First-principles data

## monoclinic HfO2 (P21/c), Rh on Hf's site, charge 0, spin 1/2, about C1 symmetry, nucleus: O with 1 Rh at 1.96 Å and 2 Hf at 2.07 to 2.09 Å, 1.96 Å from the atom with the most spin
r2SCAN on HSE06 geometries results
electric quadrupole interaction constant eQV_zz/h of O-17: -6.21 MHz
Voronoi spin population of the atom: 0.008 electrons